Simulation summary

CNH2(ads) → NH2(ads) + C(ads) on Mo(110) by RPBE//rev-vdW-DF2 => activation barrier relative to the adsorbed reactant 1.08 eV
the reaction CH3NH2* → CH3NH* + H* on Ru(0001) by RPBE//rev-vdW-DF2 => activation barrier relative to the adsorbed reactant 1.37 eV, transition-state energy referenced to the vapour-phase reactant 0.73 eV